When a free-standing wire, 1.71 nm across and running along [100], of NbP [I41md] (48 atoms/cell, cell formula Nb24P24, 300 K, I ∥ wire axis, site-projected within atomic spheres) is calculated with r2SCAN (remark: magnetic here, unlike the bulk, perhaps spuriously), the share of the ballistic conductance (on the undercoordinated atoms) is 67.0 %.